Within PBEsol with a finer k-mesh on r2SCAN+rVV10 geometries, a shorted PbZr<sub>0.5</sub>Ti<sub>0.5</sub>O<sub>3</sub>-based FeCAP (P4mm phase, (001) orientation) with Pt(001) electrodes (16 cation planes thick, ending in (Zr,Ti)O2 below and PbO above, ordered alloy, fcc Pt strained to fit the film, abrupt single-domain model) (remark: not checked against measurements) is found to have an areal energy difference ΔE/A (polarised up minus polarised down) of -0.68 J/m^2.